Calculated properties

When gallium aluminum nitride (Ga5AlN6) (P3m1) (biaxial ε_∥ = -2.4%, (0001) plane) is calculated with GFN1-xTB (tight binding), the cell volume per atom is 12.4 Å³ per atom.
We ran WC on intermetallic Li2LaGa (Fm-3m) (remark: doubtful) and found that its average DOS within approximately ±0.2 eV of the Fermi level is 0.292 states/eV per atom.
When cobalt nickel silicide (Co3NiSi8) (Pmmm) (uniaxial strain ∥ [001]: +1%) is calculated with DFT (PBE), the cell volume per atom is 12.9 Å³ per atom.
When intermetallic Au3Pd2Cu2Al2 (P3m1) (uniaxial strain ∥ [0001]: -0.75%) is calculated with EAM (force field), the energy relative to the unstrained structure is 0.364 meV per atom and the σ (uniaxial, tension positive) is -0.998 GPa.
We ran DFT (PBEsol) on intermetallic NbWCo4 (F-43m) and found that its crystallographic density D_x is 11.91 g/cm3, its mean distance to the closest neighbouring atom is 2.459 Å, its lattice constant a is 6.586 Å and its avg. NN distance at the W site (16 neighbors) is 2.760 Å.
When titanium molybdenum selenide (TiMoSe4) (Pmma) (at 3 gigapascals) is calculated with DFT (LDA), the average DOS within approximately ±0.4 eV of the Fermi level is 0.613 states/eV per atom.
When strontium hafnium tin oxide (Sr2HfSnO6) (Fm-3m) is calculated with DFT (r2SCAN), the crystallographic density D_x is 6.924 g/cm3, the mean distance to the closest neighbouring atom is 2.210 Å and the lattice constant a is 8.170 Å.
When ordered Cd0.5Zn0.5S (R3m) (uniaxial strain ∥ [0001]: -1.6%) is calculated with PET-OMat-S (machine-learned potential), the energy relative to the unstrained structure is 1.725 meV per atom and the σ (uniaxial, tension positive) is -1.467 GPa.
We ran DFT (PBEsol) on RePtSb (F-43m) and found that its average DOS within approximately ±0.2 eV of the Fermi level is 1.489 states/eV per atom, its average Fermi velocity is 2.716 10⁵ m/s, its spin polarization near the Fermi level is -7.17 % and its maximum spin magnetic moment on a single atom is 0.993 μ_B.
We ran DFT (PBEsol) on rubidium tantalum niobium oxide (Rb2TaNbO6) (P4/mmm) and found that its lowest ω_opt(Γ) (< 0 if imaginary) is -223.8 cm-1, its ε_∞ (isotropic average) is 6.297 and its n_avg (long-wavelength limit, mean over directions) is 2.509.
When a sheet of Mo2SSe3 (+3.2% uniaxial strain along a shortest lattice vector, other dimensions held) is calculated with DFT (r2SCAN) (remark: doubtful), the electron affinity χ is 4.00 eV.
We ran GW (G₀W₀@PBE) on SnS2 (I-42d) and found that its calculated bandgap is 2.65 eV. Measurements on SnS2 (P-3m1) find a band gap of 2.28 eV (single crystal, p-type, halogen-free vapor transport, 5% excess sulfur).